| formula | system | method | remark | Ga 2p3/2 XPS peak position on a binding-energy scale zeroed at the adsorbate-free surface's vacuum level and calibrated with one measured line [eV] |
|---|---|---|---|---|
| bare amorphous InGaZnO4 | surface Ga atom (bonded to H and 3 O; 1.9 Å below the adsorbate-free surface's top heavy atom) beside reacted SiH3(NMe2) (split into C2H8NSi (on O and Zn) and H (on Ga)), coverage 0.86 per nm² | PBEsol ΔSCF on r2SCAN+rVV10 geometries | its lab check passed, but had no case like this; one small patch, and a learned potential made the glass; its calibration, in a metal, may not carry over; other products may be lower | 1122.74 |